DFT results

Q: What does r²SCAN give for GaCrB₂O₆ in R3̄?
A: The volume is 8.6 Å³ per atom.